formula & symmetry & case & method & remark & result \\
\hline
clean Ir(111) & - & N atom (in C2H6NSi; bonded to 2 C and Si) of reacted SiH3(NMe2) (split into C2H6NSi (on Ir) and 3 × H (on Ir)), coverage = 0.98/nm2 & RPBE ΔSCF on r2SCAN+rVV10 geometries & not checked against measurements; other products may be lower & core-level N 1s binding-energy shift (relative to N bonded to 2 C and Si in gaseous SiH3(NMe2), after adding the adsorbate-free surface's work function) -0.31 eV \\
monoclinic HfO2 & P21/c & Si on Hf's site next to interstitial N, charge +3, atom: N with 3 O at 1.37 to 1.44 Å, 1 Si at 1.87 Å and 1 Hf at 2.76 Å, part of the defect & PBEsol ΔSCF on r2SCAN geometries & such values missed their lab check & N 1s core-level binding energy shift relative to substitutional N on the O site in charge state -1 10.18 eV \\
wurtzite gallium nitride & No. 186 & Si-H pair (Si$_{\mathrm{Ga}}$–H$_{\mathrm{i}}$), charge 0, atom: N with 1 Si at 1.93 Å and 3 Ga at 2.00 Å, 1.9 Å from the defect & PBEsol ΔSCF on r2SCAN geometries & such values missed their lab check & N 1s core-level binding energy shift from the defect-free crystal 0.17 eV \\
bare α-Al2O3(0001) & - & N atom (bonded to H, N and C; donating an H bond to O) of intact adsorbed benzotriazole, coverage 0.73 per nm² & HSE06 ΔSCF on r2SCAN+rVV10 geometries & not checked against measurements & core-level N 1s binding-energy shift (relative to N bonded to H, C and N in gaseous benzotriazole) -1.03 eV \\
bare Si(100), with buckled dimers (p(2×2)) & - & N atom (in C9H17HfN2; bonded to 2 C and Hf) of the adsorbed product of the step HfCp(NMe2)3 → Hf(C5H5)(NMe2)2* + NMe2*, coverage 0.85 per nm² & HSE06 ΔSCF on r2SCAN+rVV10 geometries & not checked against measurements; the product may have lower forms & ΔE$_B$(N 1s) relative to N bound to one Hf and 2 C in gaseous (C5H5)Hf[N(CH3)2]3 0.53 eV \\
α-cristobalite SiO2(101) with 4.9 single silanols per nm² & - & N atom (in C3H10NOSi; bonded to 2 C and Si; accepting an H bond from O) of the adsorbed product of the step O-SiMe2(NMe2)* + H2O → O-SiMe(NMe2)(OH)* + CH4 (earlier: SiMe2(NMe2)2 binds at O-H and loses NMe2 as HNMe2), coverage 0.61 per nm² & HSE06 ΔSCF on r2SCAN+rVV10 geometries & not checked against measurements; the product may have lower forms & N 1s binding energy shift relative to N bonded to 2 C and one Si in gas-phase SiMe2(NMe2)2 0.62 eV \\
Si3N4 on Si(001) & - & N atom (bonded to 3 Si at 1.74 to 1.76 Å; 5.9 Å from the defect's centre; 0.8 Å into the amorphous Si3N4 from the interface) at a Si vacancy with added 2 H (charge 0; 4.3 Å into the Si from the interface) in a stack & r2SCAN ΔSCF on HSE06 geometries & atoms' shifts narrowly missed their lab check; one small model of the interface & N 1s core-level shift relative to the same atom in the defect-free structure -0.01 eV \\
bare a-InGaZnO$_4$ surface & - & N atom (bonded to 2 C and Ti; one of 2 alike) of intact adsorbed Ti(NMe2)4, coverage = 0.86/nm2 & PBEsol ΔSCF on r2SCAN+rVV10 geometries & not checked against measurements; one small patch, and a learned potential made the glass; at best metastable, as a reacted form is lower & N 1s binding energy shift relative to N bonded to 2 C and Ti in gas-phase TDMAT 0.59 eV \\
Si$_3$N$_4$/Al$_{0.25}$Ga$_{0.75}$N stack with interfaces on the polar Al$_{0.25}$Ga$_{0.75}$N faces & - & N atom (bonded to 3 Si at 1.61 to 1.72 Å; 3.4 Å from the defect's centre; 5.6 Å into the amorphous Si3N4 from the interface at the N face (000-1) of Al0.25Ga0.75N) at an N vacancy (charge -1; 3.4 Å into the amorphous Si3N4 from the interface at the metal face (0001) of Al0.25Ga0.75N) in a stack & r2SCAN ΔSCF on HSE06 geometries & atoms' shifts narrowly missed their lab check; one small model of the interface & N 1s core-level shift relative to the same atom in the defect-free structure -0.86 eV \\
clean RuAl(110) & - & N atom (bonded to 2 C and Si) of intact adsorbed SiH3(NEt2), coverage = 1.00/nm2 & r2SCAN ΔSCF on r2SCAN+rVV10 geometries & not checked against measurements; at best metastable, as a reacted form is lower & core-level N 1s binding-energy shift (relative to N bonded to 2 C and Si in gaseous SiH3(NEt2), after adding the adsorbate-free surface's work function) -0.62 eV; initial-state part of the N 1s shift (relative to N bonded to 2 C and Si in gaseous SiH3(NEt2), after adding the adsorbate-free surface's work function) 1.34 eV; final-state (screening) part of the N 1s shift (relative to N bonded to 2 C and Si in gaseous SiH3(NEt2), after adding the adsorbate-free surface's work function) -1.96 eV \\
wurtzite aluminum nitride & No. 186 & N self-interstitial, charge -1, atom: N with 1 N at 1.51 Å and 4 Al at 1.75 to 2.03 Å, part of the defect & HSE06 ΔSCF on r2SCAN geometries & such values missed their lab check & N 1s core-level binding energy shift from the defect-free crystal -0.49 eV \\
β-silicon nitride & - & antisite N on the Si sublattice, charge -3, atom: N with 2 Si at 1.61 Å, 1.9 Å from the defect & r2SCAN ΔSCF & such values missed their lab check & N 1s XPS chemical shift vs. the equivalent site in the defect-free crystal -4.11 eV; N 1s BE shift referenced to the mean over N sites in the pristine host -4.01 eV; initial-state contribution to the N 1s core-level shift relative to the same site in the perfect crystal -3.96 eV; final-state term of the N 1s CLS (referenced to the equivalent site in the defect-free bulk) -0.15 eV \\